DFT results

DFT (r2SCAN) run on trigonal Ru3As2 (space group No. 164) (remark: without LO-TO splitting) finished: highest phonon wavenumber at q = 0 (without LO–TO splitting) = 298 1/cm
DFT (PBEsol) run on RbAuSe2O8 (space group P-1) (remark: without LO-TO splitting) finished: highest phonon wavenumber at q = 0 (without LO–TO splitting) = 943 1/cm
PET-OMAD-S (machine-learned potential) run on tetragonal In2Ga2AsSb3 (space group No. 115), on the lattice of In2Al2AsSb3 (remark: without LO-TO splitting) finished: highest phonon wavenumber at q = 0 (without LO–TO splitting) = 210 1/cm
DFT (PBEsol) run on KTlTeSe4 (space group Cm), +0.8% biaxial strain in the (001) plane (remark: without LO-TO splitting) finished: highest phonon wavenumber at q = 0 (without LO–TO splitting) = 234 1/cm
DFT (PBEsol) run on monoclinic Mg3Zn3SnO8 (space group No. 12) (remark: without LO-TO splitting) finished: highest phonon wavenumber at q = 0 (without LO–TO splitting) = 594 1/cm
BLYP run on tetragonal NaCu2VSe4 (space group No. 111), on the lattice of AgCu2VSe4 (remark: without LO-TO splitting) finished: highest phonon wavenumber at q = 0 (without LO–TO splitting) = 332 1/cm
DFT (r2SCAN) run on orthorhombic InGa2Sb3 (space group No. 44) (remark: without LO-TO splitting) finished: highest phonon wavenumber at q = 0 (without LO–TO splitting) = 216 1/cm
DFT (r2SCAN) run on VMoGe4 (space group C2/m) (remark: without LO-TO splitting) finished: highest phonon wavenumber at q = 0 (without LO–TO splitting) = 278 1/cm